Within EAM (force field), orthorhombic FeCo3PtNi3 intermetallic (Pmm2) (ε_[010] = -1.2%, uniaxial) is found to have a cell volume per atom of 11 Å³ per atom.
trigonal MgCdZn2O4 (magnesium cadmium zinc oxide) (P3m1) (ε_[11-20] = -2%, uniaxial) was studied in DFT (PBE), where its directionally averaged hole effective mass (harmonic mean) equals 0.655 mₑ, its E_strained − E_unstrained equals 1.778 meV/atom and its uniaxial stress (+ tensile, − compressive) equals -2.036 GPa.
Within vdW-DF, trigonal Hg3S2Te (P3m1) is found to have a cell volume per atom of 32 Å³ per atom.
Within PBE+D3(BJ), rhombohedral Mg2GeSiO6 (R3) (remark: doubtful: it includes the strain energy of another functional's geometry) is found to have a ΔEf of -2.5 eV atom⁻¹.
Within DFT (PBEsol), orthorhombic Sc3Al2N5 (scandium aluminum nitride) (Immm) ((001)-plane biaxial strain: -1%) is found to have a longest N–X distance (X = first-shell neighbor) of 2.243 angstrom and an ε⊥ (normal to the (001) plane) of 0.451 %.
tetragonal HfNbC2 (hafnium niobium carbide) (P4/mmm) ((100)-plane biaxial strain: -0.8%) was studied in PET-MAD-S 1.6 (machine-learned potential), where its frequency of the lowest Γ-point optical mode (negative values denote imaginary frequencies) equals 162.5 cm-1.
monoclinic Ba4GaTaO8 (barium gallium tantalum oxide) (C2/m) was studied in DFT (PBE), where its smallest first-neighbour distance of barium equals 2.745 angstrom and its longest Ba–X distance (X = first-shell neighbor) equals 3.022 angstrom.
ZrTiGeSi3 (C2) was studied in DFT (PBE), where its ΔEf equals -0.5 eV atom⁻¹.
Within PBE+U, cubic Sr2LuVO6 (strontium lutetium vanadium oxide) (Fm-3m) is found to have a maximum local spin moment of 0.000 μB.
Within HSE06 hybrid DFT, orthorhombic scandium tantalate (Cmmm) is found to have a calculated band gap of 4.1 eV.
Within SevenNet-l3i5 (machine-learned potential), cubic manganese disilicide (Fm-3m) is found to have a cell volume per atom of 14 Å³ per atom.
Within PBE+D3(BJ), monoclinic Ga2Sb2Se3Te3 (Cm) is found to have a ρ of 6.368 g/cm^3, an average nearest-neighbor distance ⟨dNN⟩ of 2.792 angstrom, an a of 6.915 angstrom, a b of 4.007 angstrom, a lattice parameter c of 19.00 angstrom and an angle between the a and c axes of the conventional cell of 96.61 °.
hexagonal LuAuGe (lutetium gold germanide) (P6_3mc) (ε_[11-20] = +1.5%, uniaxial) was studied in AM05 (remark: doubtful), where its average DOS within approximately ±0.2 eV of the Fermi level equals 0.144 states/eV per atom.
rhombohedral GeSi3O8 (R3m) was studied in DFT-LDA, where its ΔEf equals -2.8 eV atom⁻¹.
trigonal SnSi2 (tin silicide) (P3m1) (keeping the GeSi2 lattice) was studied in BLYP, where its average DOS within approximately ±0.4 eV of the Fermi level equals 0.157 states/eV per atom.
Within PET-OMAD-S+D3(BJ) (machine-learned potential), HfZr3O8 (Amm2) (+1.5% biaxial strain in the (001) plane) is found to have an E_strained − E_unstrained of 8.363 meV/atom and an average in-plane stress (σxx + σyy)/2 (tensile > 0) of 8.092 GPa.